DFT results

BiS2 in C2/m, -1.6% uniaxial strain along [001] by r2SCAN+D3(BJ) -> average electron effective mass 0.42 m_0
Ag2Sb2SeS5 in Cm, at 3 GPa by HSE06 -> electronic density of states near the Fermi level (within about 0.2 eV) 0.405 states/eV per atom
NiPtO₃ in R3̄, no. 148 by PBEsol -> magnetic moment per atom 0.00 μ_B/atom
Ru3RhAl4 in Cmmm by PBEsol -> average volume per atom 13.2 Å^3/atom
CsMnC₃N₃ in Fm3̄m, no. 225, -2.25% uniaxial deformation along [111] by HSE06 -> magnetic moment per atom 0.12 μ_B/atom
YCuS₂ in C2/m, no. 12 by PET-OMAD-S (machine-learned potential) -> minimum optical phonon frequency ω_min at the Γ point (imaginary modes negative) 84.15 cm⁻¹
ZnHfS₃ in R3̄, no. 148, at 6 gigapascals by r²SCAN -> calculated energy band gap 1.51 eV
Au₄MnS₄ in I4̄2m, no. 121 by HSE06 -> average volume per atom 21.5 Å^3/atom